compound  symmetry  method  result
MgV2O4  Cm  r2SCAN+U  elastic constant (C46) 22.5 GPa
As4 Hg2 Si1 Sn1  I-4, tetragonal  r2SCAN+rVV10  reflectance (450 nm) 42 %; reflectance (550 nm) 40 %; reflectance (633 nm) 44 %; reflectance (650 nm) 45 %
MgCoCm2O6  P21/c  r2SCAN+U  electrons per atom (filled shells, Co 3d) 6.9; band centre from the valence band top (filled shells, Co 3d) -4.00 eV; electrons per atom (filled shells, Cm 6d) 1.2; band centre from the valence band top (filled shells, Cm 6d) -3.29 eV; electrons per atom (filled shells, Cm 5f) 7.1; band centre from the valence band top (filled shells, Cm 5f) -0.87 eV
C₁₅H₁₅IN₂O₄  Cc, monoclinic  r2SCAN+rVV10  mean Bader basin volume (C) 10.1 Å³; mean Bader basin volume (H) 5.3 Å³; mean Bader basin volume (O) 17.2 Å³; mean Bader basin volume (N) 13.3 Å³; mean Bader basin volume (I) 46.2 Å³
NaMgPSO₃·9H₂O  P2₁, monoclinic  r2SCAN+rVV10  bulk over shear modulus 3.06; longitudinal sound speed 5.41 km/s; transverse sound speed 2.58 km/s; mean sound speed 2.91 km/s; Debye temperature 416 K; minimum lattice thermal conductivity 1.4 W/(m K)
Pa1 Rb3 Se6 U2  C2/m, monoclinic  r2SCAN+rVV10  states at Fermi level with spin-orbit coupling 0.43 per eV per atom
ZnVF5  P21/c  r2SCAN+U shifted to the HSE06 gap  refractive index at long wavelengths 1.54; electronic permittivity 2.37; refractive index at 589 nm 1.55; birefringence at long wavelengths 0.062; birefringence at 589 nm 0.065; Abbe number 56
Ba1 Br8 In6  P-3, trigonal  r2SCAN+rVV10  electrons per atom (filled shells, Ba 5p) 6.0; band centre from the valence band top (filled shells, Ba 5p) -13.16 eV; electrons per atom (filled shells, In 5s) 1.8; band centre from the valence band top (filled shells, In 5s) -2.88 eV; electrons per atom (filled shells, In 5p) 1.0; electrons per atom (filled shells, Br 4p) 5.4
Li1 Mn2 O6 Sb1  R3, rhombohedral  r2SCAN+U shifted to the HSE06 gap  refractive index at long wavelengths 2.37; electronic permittivity 5.62; refractive index at 589 nm 3.38; birefringence at long wavelengths 0.060; birefringence at 589 nm 0.340; onset of direct absorption at 1 per μm 2.04 eV
ordered Cs₀.₆Rb₀.₄Br  C2/m, monoclinic  r2SCAN+rVV10  electron density of states mass 0.38 m_e; effective density of conduction states at 300 K 5.9e+18 per cm³; distance to the next conduction band 1.05 eV; hole mass 4.7 m_e; hole density of states mass 9.6 m_e; effective density of valence states at 300 K 7.4e+20 per cm³
Au1 Ba6 Pt2  P-31m, trigonal  r2SCAN+rVV10  colour CIELAB (L*) 77; colour CIELAB (a*) -6; colour CIELAB (b*) 19; colour CIELAB (C*) 20
Ti8Al4CO3  P-3m1  DFT (r2SCAN)  states at the Fermi level per eV per atom of its element (Ti 3d) 0.94; states at the Fermi level per eV per atom of its element (Al 3p) 0.083; states at the Fermi level per eV per atom of its element (C 2p) 0.025; states at the Fermi level per eV per atom of its element (O 2p) 0.19